## Si-I, H on a lattice site (H_Si), q = +1, H relaxed off-site to a vacancy–interstitial-like geometry, no electron–phonon scattering, defect density 1e20 cm⁻³
PBEsol (partly with r2SCAN force constants) + T-matrix and Boltzmann transport results
remark: the same calculation in r2SCAN missed its lab check on dopants that give free carriers; from a small supercell, whose images affect the defect strongly; rough, as an atom is too loosely held to be harmonic; sensitive to a small gap between the defect's levels
phononic thermal conductivity kph at 200 K: 35.8 W/m-K
phononic thermal conductivity kph at 400 K: 25.5 W/m-K
phononic thermal conductivity kph at 600 K: 20.0 W/m-K

## ZB AsGa, Al atom occupying a Ga lattice site (Al_Ga), neutral, defect concentration 1 × 10²⁰ cm⁻³
r2SCAN + T-matrix and Boltzmann transport results
remark: this method missed its lab check
phononic thermal conductivity kph at 200 K: 56.2 W/m-K
phononic thermal conductivity kph at 400 K: 27.1 W/m-K
phononic thermal conductivity kph at 600 K: 17.5 W/m-K

## zincblende AlP (space group #216), In atom occupying an Al lattice site (In_Al), neutral, defect concentration 1 × 10²⁰ cm⁻³
HSE06 (partly with r2SCAN force constants) + T-matrix and Boltzmann transport results
remark: the same calculation in r2SCAN missed its lab check
phononic thermal conductivity kph at 200 K: 64.9 W/m-K
phononic thermal conductivity kph at 400 K: 37.4 W/m-K
phononic thermal conductivity kph at 600 K: 26.4 W/m-K

## β-N4Si3 (space group #176), interstitial As (As_i), charge state +2, 1 unpaired electron, free-carrier scattering neglected, defect concentration 1×10²⁰ cm⁻³, directionally averaged
r2SCAN + T-matrix and Boltzmann transport results
remark: this method missed its lab check on dopants that give free carriers; the defect's scattering is probably a little low; leaves out scattering by the defect's spin or reorientation; this method makes the pure crystal's conductivity far too high; rough, as an atom is too loosely held to be harmonic
phononic thermal conductivity kph at 200 K: 175 W/m-K
phononic thermal conductivity kph at 400 K: 93.7 W/m-K
phononic thermal conductivity kph at 600 K: 63.1 W/m-K

## C (space group Fd-3m), interstitial Zn, charge -1, 1 unpaired electron, no free-carrier scattering, 1e20 defects/cm³
PBEsol (partly with r2SCAN force constants) + T-matrix and Boltzmann transport results
remark: the same calculation in r2SCAN missed its lab check on dopants that give free carriers; leaves out scattering by the defect's spin or reorientation; from a small supercell, whose images affect the defect strongly
phononic thermal conductivity kph at 200 K: 779 W/m-K
phononic thermal conductivity kph at 400 K: 391 W/m-K
phononic thermal conductivity kph at 600 K: 343 W/m-K

## zincblende InP (space group #216), Ru atom occupying an In lattice site (Ru_In), 1×10²⁰ cm⁻³ of defects in the +1 charge state, neglecting phonon-carrier scattering
HSE06 (partly with r2SCAN force constants) + T-matrix and Boltzmann transport results
remark: the same calculation in r2SCAN missed its lab check on dopants that give free carriers; the defect's scattering is probably a little low; from a small supercell, whose images affect the defect strongly
phononic thermal conductivity kph at 200 K: 56.0 W/m-K
phononic thermal conductivity kph at 400 K: 29.7 W/m-K
phononic thermal conductivity kph at 600 K: 19.9 W/m-K

## wurtzite GaN (space group P63mc), Ru on Ga's site, charge +1, no free-carrier scattering, 1e20 defects/cm³, averaged over directions
PBEsol (partly with r2SCAN force constants) + T-matrix and Boltzmann transport results
remark: the same calculation in r2SCAN missed its lab check on dopants that give free carriers; the defect's scattering is probably a little low; from a small supercell, whose images affect the defect strongly
phononic thermal conductivity kph at 200 K: 201 W/m-K
phononic thermal conductivity kph at 400 K: 101 W/m-K
phononic thermal conductivity kph at 600 K: 69.9 W/m-K

## ZnInGaO4 (space group R3m), interstitial Li, ordered model, charge +1, no free-carrier scattering, 1e20 defects/cm³, averaged over directions
r2SCAN + T-matrix and Boltzmann transport results
remark: this method missed its lab check on dopants that give free carriers; the defect's scattering is probably a little low; the real, disordered material conducts heat much less well
phononic thermal conductivity kph at 200 K: 35.7 W/m-K
phononic thermal conductivity kph at 400 K: 15.5 W/m-K
phononic thermal conductivity kph at 600 K: 10.1 W/m-K

## beta-CSi, Fe atom occupying a C lattice site (Fe_C), zero net charge, vacancy-interstitial-type complex with iron off-center, concentration 1x10^20 cm^-3
HSE06 (partly with r2SCAN force constants) + T-matrix and Boltzmann transport results
remark: the same calculation in r2SCAN missed its lab check; may not be converged in the phonon mesh; from a small supercell, whose images affect the defect strongly
phononic thermal conductivity kph at 200 K: 250 W/m-K
phononic thermal conductivity kph at 400 K: 152 W/m-K
phononic thermal conductivity kph at 600 K: 113 W/m-K

## MgO (space group Fm-3m), Ag on Mg's site, charge -1, no free-carrier scattering, 1e20 defects/cm³
r2SCAN + T-matrix and Boltzmann transport results
remark: this method missed its lab check on dopants that give free carriers; the defect's scattering is probably a little low
phononic thermal conductivity kph at 200 K: 55.8 W/m-K
phononic thermal conductivity kph at 400 K: 30.5 W/m-K
phononic thermal conductivity kph at 600 K: 20.4 W/m-K

## cubic AsB, Mg atom occupying a B lattice site (Mg_B), 1×10²⁰ cm⁻³ of defects in the -1 charge state, neglecting phonon-carrier scattering
PBEsol (partly with r2SCAN force constants) + T-matrix and Boltzmann transport results
remark: the same calculation in r2SCAN missed its lab check on dopants that give free carriers
phononic thermal conductivity kph at 200 K: 169 W/m-K
phononic thermal conductivity kph at 400 K: 106 W/m-K
phononic thermal conductivity kph at 600 K: 83.9 W/m-K

## α-Al2O3 (space group R-3c), interstitial Cu, charge +1, no free-carrier scattering, 1e20 defects/cm³, averaged over directions
r2SCAN + T-matrix and Boltzmann transport results
remark: this method missed its lab check on dopants that give free carriers; the defect's scattering is probably a little low; rough, as an atom is too loosely held to be harmonic
phononic thermal conductivity kph at 200 K: 49.0 W/m-K
phononic thermal conductivity kph at 400 K: 22.2 W/m-K
phononic thermal conductivity kph at 600 K: 15.1 W/m-K

## bixbyite In2O3, Li atom occupying an In lattice site (Li_In), In position of site symmetry C2, defect charge -2, defect density 1E20/cm³, electron-phonon scattering not included
r2SCAN + T-matrix and Boltzmann transport results
remark: this method missed its lab check on dopants that give free carriers; the defect's scattering is probably a little low; the change in the bonds probably reaches beyond the atoms calculated; rough, as an atom is too loosely held to be harmonic
phononic thermal conductivity kph at 200 K: 16.8 W/m-K
phononic thermal conductivity kph at 400 K: 8.34 W/m-K
phononic thermal conductivity kph at 600 K: 5.78 W/m-K

## zinc-blende AlAs (space group F-43m), interstitial O, charge -2, no free-carrier scattering, 1e20 defects/cm³
HSE06 (partly with r2SCAN force constants) + T-matrix and Boltzmann transport results
remark: the same calculation in r2SCAN missed its lab check on dopants that give free carriers; the defect's scattering is probably a little low
phononic thermal conductivity kph at 200 K: 46.0 W/m-K
phononic thermal conductivity kph at 400 K: 27.6 W/m-K
phononic thermal conductivity kph at 600 K: 20.5 W/m-K

## zincblende Ge0.5Si0.5 (space group #216), Zr atom occupying a Ge lattice site (Zr_Ge), ordered structure, neutral charge state, off-center Zr, defect concentration 1×10²⁰ cm⁻³
r2SCAN + T-matrix and Boltzmann transport results
remark: this method missed its lab check; the real, disordered material conducts heat much less well
phononic thermal conductivity kph at 200 K: 58.0 W/m-K
phononic thermal conductivity kph at 400 K: 34.9 W/m-K
phononic thermal conductivity kph at 600 K: 26.7 W/m-K

## wurtzite BeO, Zn atom occupying a Be lattice site (Zn_Be), charge state 0, defect concentration 1×10²⁰ cm⁻³, orientational average
r2SCAN + T-matrix and Boltzmann transport results
remark: this method missed its lab check
phononic thermal conductivity kph at 200 K: 218 W/m-K
phononic thermal conductivity kph at 400 K: 139 W/m-K
phononic thermal conductivity kph at 600 K: 97.0 W/m-K